Calculated properties

Within harmonic transition-state theory on rev-vdW-DF2, the bond-breaking step that turns adsorbed CH2C(CH)O into adsorbed CH2C(C)O plus hydrogen adatom on Al/Ru-terminated RuAl(110) (remark: this method missed its lab check on barriers) is found to have a base-10 logarithm of the forward reaction rate constant in s⁻¹ at 200 °C of 6.5, a base-10 logarithm of the forward reaction rate constant in s⁻¹ at 300 °C of 7.7, a base-10 logarithm of the forward reaction rate constant in s⁻¹ at 400 °C of 8.5 and a 300 °C reverse rate constant per site at unit coverages, log10(k/s⁻¹) of 6.5.
Within harmonic transition-state theory on rev-vdW-DF2, the reaction IrF2* + H* → IrF* + HF* on Si-terminated IrSi(011) (axes b < a < c) precovered with 10.2 F per nm² (1.57 nm² cell) (remark: this method missed its lab check on clean surfaces' barriers; the surface itself rearranges; the layer rearranges into a lower form than its reference; an adsorbed state may be short-lived; the layer has a lower arrangement that the search missed; the search may have missed a lower arrangement of the layer; may include a further rebuilding of the surface) is found to have a log10 of the forward rate constant in site⁻¹ s⁻¹ at 200 °C and unit coverages of 5.6, a log10 of the forward rate constant in site⁻¹ s⁻¹ at 300 °C and unit coverages of 7.2 and a log10 of the forward rate constant in site⁻¹ s⁻¹ at 400 °C and unit coverages of 8.4.
HCOOH(ads) → CHOH(ads) + O(ads) on Rh(211) at a CH2CHCH2 precoverage of 2.8 nm⁻² (1.07 nm² of surface per periodic cell) was studied in harmonic transition-state theory on RPBE//rev-vdW-DF2 (remark: the barrier may be too high, as the path starts above the reactants' lowest state; the layer rearranges into a higher form than its reference, and a lower one may exist; the reactant is unbound in this method, so this means little), where its base-10 logarithm of the forward reaction rate constant in s⁻¹ at 200 °C equals -4.3, its base-10 logarithm of the forward reaction rate constant in s⁻¹ at 300 °C equals -1.4 and its base-10 logarithm of the forward reaction rate constant in s⁻¹ at 400 °C equals 0.6.
conversion of surface-bound cyclo[CCH(O)CH2CH2CCHCH2CH2] to cyclo[CCCH2CH2CCH(O)CH2CH2] by O adatoms, with OH* as co-product, on Ir(100) was studied in harmonic transition-state theory on rev-vdW-DF2 (remark: this method missed its lab check on barriers), where its log10 of the forward rate constant in site⁻¹ s⁻¹ at 200 °C and unit coverages equals 2.1, its log10 of the forward rate constant in site⁻¹ s⁻¹ at 300 °C and unit coverages equals 4.0, its log10 of the forward rate constant in site⁻¹ s⁻¹ at 400 °C and unit coverages equals 5.3 and its 300 °C reverse rate constant per site at unit coverages, log10(k/s⁻¹) equals -0.3.
Ni(CH3N(CH2)CH2CH2N(CH3)CH3)Cl2* dissociation to NiCl2* and CH3N(CH2)CH2CH2N(CH3)CH3* on Al-terminated NiAl(100) was studied in harmonic transition-state theory on rev-vdW-DF2 (remark: this method missed its lab check on barriers), where its base-10 logarithm of the forward reaction rate constant in s⁻¹ at 200 °C equals 6.8, its base-10 logarithm of the forward reaction rate constant in s⁻¹ at 300 °C equals 8.2, its base-10 logarithm of the forward reaction rate constant in s⁻¹ at 400 °C equals 9.2 and its 300 °C reverse rate constant per site at unit coverages, log10(k/s⁻¹) equals 9.6.
the reaction Ru(PhEt)(chd)* → Ru(PhEt)* + chd* on Ru(10-15) precovered with 11.8 H per nm² (1.69 nm² cell, PhEt: ethylbenzene, chd: 1,3-cyclohexadiene) was studied in harmonic transition-state theory on optB88-vdW//rev-vdW-DF2 (remark: the same calculation in rev-vdW-DF2 missed its lab check on clean surfaces' barriers; an adsorbate's ring lies on the surface, and has nearly left its metal; the barrier may be far too high, as the top wasn't joined to the reactant; no saddle, as the path falls straight to the products; may be too fast, as any rise to the separated fragments isn't counted), where its base-10 logarithm of the forward reaction rate constant in s⁻¹ at 200 °C equals 6.2, its base-10 logarithm of the forward reaction rate constant in s⁻¹ at 300 °C equals 7.5 and its base-10 logarithm of the forward reaction rate constant in s⁻¹ at 400 °C equals 8.4.
Within harmonic transition-state theory on optB88-vdW//rev-vdW-DF2, the reaction Co(CH3CH(CH3)NC(CH2)NCH(CH3)CH3)(iPr-amd)* → Co(iPr-amd)* + CH3CH(CH3)NC(CH2)NCH(CH3)CH3* on Co/Si-terminated CoSi2(110) (iPr-amd: N,N'-diisopropylacetamidinate) (remark: the same calculation in rev-vdW-DF2 missed its lab check on barriers; no saddle was found on the path) is found to have a base-10 logarithm of the forward reaction rate constant in s⁻¹ at 200 °C of 10.6, a base-10 logarithm of the forward reaction rate constant in s⁻¹ at 300 °C of 11.0, a base-10 logarithm of the forward reaction rate constant in s⁻¹ at 400 °C of 11.3 and a 300 °C reverse rate constant per site at unit coverages, log10(k/s⁻¹) of -9.9.
the ligand detachment step Mo(CH3C(O)CHC(CH2)O)(CH3COCHCOCH3)* → Mo(CH3COCHCOCH3)* + CH3C(O)CHC(CH2)O* on Mo(111) (acac: acetylacetonate) was studied in harmonic transition-state theory on optB88-vdW//rev-vdW-DF2 (remark: the same calculation in rev-vdW-DF2 missed its lab check on barriers; close to its periodic image, so may depend on the cell's size; the barrier may be far too high, as the path may not begin at the reactant's lowest pose), where its base-10 logarithm of the forward reaction rate constant in s⁻¹ at 200 °C equals 6.9, its base-10 logarithm of the forward reaction rate constant in s⁻¹ at 300 °C equals 8.0, its base-10 logarithm of the forward reaction rate constant in s⁻¹ at 400 °C equals 8.8 and its 300 °C reverse rate constant per site at unit coverages, log10(k/s⁻¹) equals 5.4.